First-principles data

| compound | symmetry | system | theory | remark | anisotropic ¹⁸⁷Re hyperfine constant b (A∥ = a + 2b) [MHz] |
|---|---|---|---|---|---|
| wurtzite zinc monoxide | - | Re_Zn center, charge +3, spin 1, about C3v symmetry, nucleus: Re with 5 O at 1.86 to 2.10 Å, part of the defect and with the most spin | r2SCAN on HSE06 geometries | transition-metal guests' couplings missed their lab check; the orbital term is left out, and may be large | 101 |
| magnesium monoxide | Fm-3m | Re_Mg center, charge +3, spin 1, about D4h symmetry, nucleus: Re with 6 O at 1.95 to 2.02 Å, part of the defect and with the most spin | PBEsol on HSE06 geometries | transition-metal guests' couplings missed their lab check; the orbital term is left out, and may be large | 114 |
| monoclinic HfO2 | P21/c | Re on Hf's site, charge +2, spin 1/2, about C1 symmetry, nucleus: Re with 7 O at 1.86 to 2.20 Å, part of the defect and with the most spin | PBEsol on HSE06 geometries | transition-metal guests' couplings missed their lab check; the orbital term is left out, and may be large | 226 |